DFT results

With MS-B86bl, we obtain for Pt2CuAl4 intermetallic (C2/m, #12) (remark: doubtful: it includes the strain energy of another functional's geometry) an E_form of -0.66 eV atom⁻¹. With RPA@r2SCAN, we obtain for Cu5Ge (copper germanide) (C2/m, #12) an E_form of -0.01 eV atom⁻¹. With DFT (r2SCAN), we obtain for TiIr2 intermetallic (Fd-3m, #227) an E_form of -0.42 eV atom⁻¹. Calculations on Ag4Si3 (silver silicide) (I4mm, #107) with DFT (r2SCAN) yield an E_form of 0.39 eV atom⁻¹.